DFT results

harmonic transition-state theory on r2SCAN+rVV10//rev-vdW-DF2 run on CH₂OH* dissociation to HCHO* + H* at the (111) surface of rhodium (remark: the same calculation in rev-vdW-DF2 missed its lab check on barriers; the slab's lower magnetic state isn't used) finished: log10 of the rate constant of the forward reaction in s⁻¹ at 200 °C = 6.6, log10 of the rate constant of the forward reaction in s⁻¹ at 300 °C = 7.8, log10 of the rate constant of the forward reaction in s⁻¹ at 400 °C = 8.6, log10 of the reverse rate coefficient in s⁻¹ per surface site at 300 °C, for unit coverages of the reacting species = 4.4
harmonic transition-state theory on rev-vdW-DF2 run on SiF₂I₂* dissociation into SiF₂I* and I* on the Si-terminated C49-TiSi₂(021) surface (a < c < b) (remark: this method missed its lab check on barriers) finished: log10 of the rate constant of the forward reaction in s⁻¹ at 200 °C = 11.8, log10 of the rate constant of the forward reaction in s⁻¹ at 300 °C = 12.0, log10 of the rate constant of the forward reaction in s⁻¹ at 400 °C = 12.1, log10 of the reactive uptake coefficient per gas-surface collision at T = 300 °C = -1.6
harmonic transition-state theory on r2SCAN+rVV10//rev-vdW-DF2 run on elementary step CHCHCHCHCH* → CHCHCH* + C₂H₂* on RhAl(110) with mixed Al/Rh termination (remark: the same calculation in rev-vdW-DF2 missed its lab check on barriers) finished: log10 of the rate constant of the forward reaction in s⁻¹ at 200 °C = 3.8, log10 of the rate constant of the forward reaction in s⁻¹ at 300 °C = 5.5, log10 of the rate constant of the forward reaction in s⁻¹ at 400 °C = 6.7, log10 of the reverse rate coefficient in s⁻¹ per surface site at 300 °C, for unit coverages of the reacting species = 3.8
harmonic transition-state theory on RPBE//rev-vdW-DF2 run on elementary step Mo(NH)I₂* → MoI₂* + NH* on the Mo/N termination of β-Mo₂N(001) (remark: the program warned about an electronic state) finished: log10 of the rate constant of the forward reaction in s⁻¹ at 200 °C = 3.3, log10 of the rate constant of the forward reaction in s⁻¹ at 300 °C = 4.9, log10 of the rate constant of the forward reaction in s⁻¹ at 400 °C = 6.1, log10 of the reverse rate coefficient in s⁻¹ per surface site at 300 °C, for unit coverages of the reacting species = 6.8
harmonic transition-state theory on optB88-vdW//rev-vdW-DF2 run on reaction Ru(C6H6)(chd)* → Ru(cyclo[CCHCHCHCHCH])(chd)* + H* on Ru(0001) precovered with 7.5 NH per nm², 1.59 nm² cell, chd: 1,3-cyclohexadiene (remark: the same calculation in rev-vdW-DF2 missed its lab check on clean surfaces' barriers; may be too fast, as any rise to the separated fragments isn't counted) finished: log10 of the rate constant of the forward reaction in s⁻¹ at 200 °C = 2.5, log10 of the rate constant of the forward reaction in s⁻¹ at 300 °C = 4.1, log10 of the rate constant of the forward reaction in s⁻¹ at 400 °C = 5.3, log10(reaction probability per collision from the gas) at 300 °C, site blocking by the layer ignored = -4.8
harmonic transition-state theory on RPBE//rev-vdW-DF2 run on reaction TaH3Cp2* + H* → TaH2Cp2* + H2* on Si-terminated TaSi2(10-12) finished: log10 of the site-normalized forward rate constant in s⁻¹ at unit coverages, 200 °C = 3.1, log10 of the site-normalized forward rate constant in s⁻¹ at unit coverages, 300 °C = 4.8, log10 of the site-normalized forward rate constant in s⁻¹ at unit coverages, 400 °C = 6.0, log10 of the reverse rate coefficient in s⁻¹ per surface site at 300 °C, for unit coverages of the reacting species = -1.6
harmonic transition-state theory on r2SCAN+rVV10//rev-vdW-DF2 run on the reaction SiF* + H* → HF* + Si* on Ni/Si-terminated NiSi(111) (remark: the same calculation in rev-vdW-DF2 missed its lab check on barriers) finished: log10 of the site-normalized forward rate constant in s⁻¹ at unit coverages, 200 °C = -12.0, log10 of the site-normalized forward rate constant in s⁻¹ at unit coverages, 300 °C = -7.7, log10 of the site-normalized forward rate constant in s⁻¹ at unit coverages, 400 °C = -4.6, log10 of the reverse rate coefficient in s⁻¹ per surface site at 300 °C, for unit coverages of the reacting species = 8.3
harmonic transition-state theory on r2SCAN+rVV10//rev-vdW-DF2 run on CH₃CH₂CHC* dissociation to CH₃CHCHC* + H* at the (111) surface of iridium (remark: the same calculation in rev-vdW-DF2 missed its lab check on barriers) finished: log10 of the rate constant of the forward reaction in s⁻¹ at 200 °C = 6.4, log10 of the rate constant of the forward reaction in s⁻¹ at 300 °C = 7.6, log10 of the rate constant of the forward reaction in s⁻¹ at 400 °C = 8.4, log10 of the reverse rate coefficient in s⁻¹ per surface site at 300 °C, for unit coverages of the reacting species = 6.4
harmonic transition-state theory on RPBE//rev-vdW-DF2 run on the reaction Ta(CH3)2Cl* → Ta(CH3)Cl* + CH3* on N-terminated ε-TaN(10-11) finished: log10 of the rate constant of the forward reaction in s⁻¹ at 200 °C = 10.6, log10 of the rate constant of the forward reaction in s⁻¹ at 300 °C = 11.1, log10 of the rate constant of the forward reaction in s⁻¹ at 400 °C = 11.4, log10 of the reverse rate coefficient in s⁻¹ per surface site at 300 °C, for unit coverages of the reacting species = 5.4
harmonic transition-state theory on RPBE//rev-vdW-DF2 run on surface reaction MoF₅(ads) + SiH₃(ads) → MoF₄(ads) + SiH₃F(ads) on Mo(110) (remark: the path may rise further; only an estimate, as no saddle converged) finished: log10 of the site-normalized forward rate constant in s⁻¹ at unit coverages, 200 °C = 3.8, log10 of the site-normalized forward rate constant in s⁻¹ at unit coverages, 300 °C = 5.2, log10 of the site-normalized forward rate constant in s⁻¹ at unit coverages, 400 °C = 6.1, log10 of the reverse rate coefficient in s⁻¹ per surface site at 300 °C, for unit coverages of the reacting species = -1.0
harmonic transition-state theory on r2SCAN+rVV10//rev-vdW-DF2 run on reaction Si3H8* + Cl* → SiH3SiH2SiH2* + HCl* on Mo/Si-terminated tetragonal MoSi2(110) (remark: the same calculation in rev-vdW-DF2 missed its lab check on barriers; an adsorbate has partly split) finished: log10 of the site-normalized forward rate constant in s⁻¹ at unit coverages, 200 °C = 0.9, log10 of the site-normalized forward rate constant in s⁻¹ at unit coverages, 300 °C = 3.0, log10 of the site-normalized forward rate constant in s⁻¹ at unit coverages, 400 °C = 4.5
harmonic transition-state theory on optB88-vdW//rev-vdW-DF2 run on AlI₃(ads) → AlI₂(ads) + I(ads) on IrAl(110) with mixed Al/Ir termination (remark: the same calculation in rev-vdW-DF2 missed its lab check on barriers; it probably has a faster way to split) finished: log10 of the rate constant of the forward reaction in s⁻¹ at 200 °C = 11.8, log10 of the rate constant of the forward reaction in s⁻¹ at 300 °C = 11.9, log10 of the rate constant of the forward reaction in s⁻¹ at 400 °C = 12.0, log10 of the reverse rate coefficient in s⁻¹ per surface site at 300 °C, for unit coverages of the reacting species = 12.1, log10 of the reactive uptake coefficient per gas-surface collision at T = 300 °C = 0.0
harmonic transition-state theory on rev-vdW-DF2 run on AlClF(ads) → AlCl(ads) + F(ads) on NiAl(110) with mixed Al/Ni termination (remark: this method missed its lab check on barriers) finished: log10 of the rate constant of the forward reaction in s⁻¹ at 200 °C = 4.8, log10 of the rate constant of the forward reaction in s⁻¹ at 300 °C = 6.2, log10 of the rate constant of the forward reaction in s⁻¹ at 400 °C = 7.3, log10 of the reverse rate coefficient in s⁻¹ per surface site at 300 °C, for unit coverages of the reacting species = 12.3
harmonic transition-state theory on r2SCAN+rVV10//rev-vdW-DF2 run on decomposition of surface-bound cyclo[CH(SiI₂)CHCHCHCH] to surface cyclopentadienyl and surface SiI₂ on Mo₃Si(110) terminated by Si (remark: the same calculation in rev-vdW-DF2 missed its lab check on barriers; the barrier may be too low, as DFT didn't follow the whole path; the barrier may be far too high, as the path may not begin at the reactant's lowest pose) finished: log10 of the rate constant of the forward reaction in s⁻¹ at 200 °C = 1.9, log10 of the rate constant of the forward reaction in s⁻¹ at 300 °C = 4.0, log10 of the rate constant of the forward reaction in s⁻¹ at 400 °C = 5.4, log10 of the reverse rate coefficient in s⁻¹ per surface site at 300 °C, for unit coverages of the reacting species = 5.8
harmonic transition-state theory on RPBE//rev-vdW-DF2 run on elementary step Co(CH₃)Cl* + H* → CoCl* + CH₄* on Al/Co-terminated CoAl(110) (remark: the saddle is only one stage's, and another may be higher; DFT didn't follow the whole path) finished: log10 of the site-normalized forward rate constant in s⁻¹ at unit coverages, 200 °C = 9.0, log10 of the site-normalized forward rate constant in s⁻¹ at unit coverages, 300 °C = 9.9, log10 of the site-normalized forward rate constant in s⁻¹ at unit coverages, 400 °C = 10.5
harmonic transition-state theory on optB88-vdW//rev-vdW-DF2 run on SiI₂CH₂CHCH₂* → CH₂CHCH₂* + SiI₂* step on Si-terminated RhSi(011), MnP prototype, with b < a < c (remark: the same calculation in rev-vdW-DF2 missed its lab check on barriers; the barrier may be far too high, as the path may not begin at the reactant's lowest pose) finished: log10 of the rate constant of the forward reaction in s⁻¹ at 200 °C = 7.9, log10 of the rate constant of the forward reaction in s⁻¹ at 300 °C = 9.0, log10 of the rate constant of the forward reaction in s⁻¹ at 400 °C = 9.8, log10 of the reverse rate coefficient in s⁻¹ per surface site at 300 °C, for unit coverages of the reacting species = 6.7
harmonic transition-state theory on rev-vdW-DF2 run on the reaction Ni(tmeda)Cl2* + H* → Ni(tmeda)Cl* + HCl* on Si-terminated NiSi2(111), tmeda: tetramethylethylenediamine (remark: this method missed its lab check on barriers; a lower path, on which other bonds change too, may exist; only an estimate, as no saddle converged; further bonds break past the saddle) finished: log10 of the site-normalized forward rate constant in s⁻¹ at unit coverages, 200 °C = 7.0, log10 of the site-normalized forward rate constant in s⁻¹ at unit coverages, 300 °C = 8.2, log10 of the site-normalized forward rate constant in s⁻¹ at unit coverages, 400 °C = 9.0, log10 of the reverse rate coefficient in s⁻¹ per surface site at 300 °C, for unit coverages of the reacting species = 3.5
harmonic transition-state theory on rev-vdW-DF2 run on elementary step CHCHCHCHCHC* → CHCHCH* + CHCHC* on TiN(100) with mixed N/Ti termination (remark: this method missed its lab check on barriers; the saddle has no imaginary mode on a rigid slab) finished: log10 of the rate constant of the forward reaction in s⁻¹ at 200 °C = -6.4, log10 of the rate constant of the forward reaction in s⁻¹ at 300 °C = -3.1, log10 of the rate constant of the forward reaction in s⁻¹ at 400 °C = -0.8, log10 of the reverse rate coefficient in s⁻¹ per surface site at 300 °C, for unit coverages of the reacting species = 7.6
harmonic transition-state theory on RPBE//rev-vdW-DF2 run on HCOOH* dissociation to COOH* + H* at the (111) surface of nickel finished: log10 of the rate constant of the forward reaction in s⁻¹ at 200 °C = 5.8, log10 of the rate constant of the forward reaction in s⁻¹ at 300 °C = 7.0, log10 of the rate constant of the forward reaction in s⁻¹ at 400 °C = 7.8, log10 of the reverse rate coefficient in s⁻¹ per surface site at 300 °C, for unit coverages of the reacting species = 5.2, log10 of the reactive uptake coefficient per gas-surface collision at T = 300 °C = -9.2
harmonic transition-state theory on r2SCAN+rVV10//rev-vdW-DF2 run on reaction of Ti(N(CH₃)₂)2Cl₂* with AlCl₃* to form Ti(N(CH₃)₂)2Cl* and AlCl₄* on Al-terminated Al₃Ti(110) (remark: the same calculation in rev-vdW-DF2 missed its lab check on barriers; further bonds break past the saddle) finished: log10 of the site-normalized forward rate constant in s⁻¹ at unit coverages, 200 °C = 5.5, log10 of the site-normalized forward rate constant in s⁻¹ at unit coverages, 300 °C = 6.9, log10 of the site-normalized forward rate constant in s⁻¹ at unit coverages, 400 °C = 7.8, log10 of the reverse rate coefficient in s⁻¹ per surface site at 300 °C, for unit coverages of the reacting species = 9.9
harmonic transition-state theory on optB88-vdW//rev-vdW-DF2 run on the reaction NH3* + Cl* → NH2* + HCl* on Si-terminated HfSi(210) (axes b < c < a) (remark: the same calculation in rev-vdW-DF2 missed its lab check on barriers; freeing the products takes more than this barrier; a reactant or product has no intact minimum) finished: log10 of the site-normalized forward rate constant in s⁻¹ at unit coverages, 200 °C = -6.7, log10 of the site-normalized forward rate constant in s⁻¹ at unit coverages, 300 °C = -3.1, log10 of the site-normalized forward rate constant in s⁻¹ at unit coverages, 400 °C = -0.6
harmonic transition-state theory on RPBE//rev-vdW-DF2 run on reaction Al(C2H5)2(Cp)* → Al(C2H5)2* + (Cp)* on Al-terminated θ-CuAl2(001) (remark: the reactant is unbound in this method, so this means little) finished: log10 of the rate constant of the forward reaction in s⁻¹ at 200 °C = 12.1, log10 of the rate constant of the forward reaction in s⁻¹ at 300 °C = 12.3, log10 of the rate constant of the forward reaction in s⁻¹ at 400 °C = 12.4
harmonic transition-state theory on r2SCAN+rVV10//rev-vdW-DF2 run on CH₃CH(CH₃)CH₃* formation via Ta(CH₃CH(CH₂)CH₃)I4* + H* → TaI₄* + CH₃CH(CH₃)CH₃* on the Al₃Ta(110) surface terminated by aluminum (remark: the same calculation in rev-vdW-DF2 missed its lab check on barriers) finished: log10 of the site-normalized forward rate constant in s⁻¹ at unit coverages, 200 °C = 7.4, log10 of the site-normalized forward rate constant in s⁻¹ at unit coverages, 300 °C = 8.4, log10 of the site-normalized forward rate constant in s⁻¹ at unit coverages, 400 °C = 9.1, log10 of the reverse rate coefficient in s⁻¹ per surface site at 300 °C, for unit coverages of the reacting species = -7.5
harmonic transition-state theory on optB88-vdW//rev-vdW-DF2 run on SiH₂CH₃* -> SiHCH₃* + H* on IrSi(011) with Si termination, in the b < a < c setting (remark: the same calculation in rev-vdW-DF2 missed its lab check on barriers; no saddle was found on the path) finished: log10 of the rate constant of the forward reaction in s⁻¹ at 200 °C = 10.7, log10 of the rate constant of the forward reaction in s⁻¹ at 300 °C = 11.2, log10 of the rate constant of the forward reaction in s⁻¹ at 400 °C = 11.6, log10 of the reverse rate coefficient in s⁻¹ per surface site at 300 °C, for unit coverages of the reacting species = 9.0